Simulation summary

| Compound | Space group | Theory | Mean Ga–neighbor distance (4 nearest neighbors) [Å] | Mean Al–neighbor distance (4 nearest neighbors) [Å] |
|---|---|---|---|---|
| GaAlIn2N4 | No. 6 | DFT-LDA | 1.941 | 1.902 |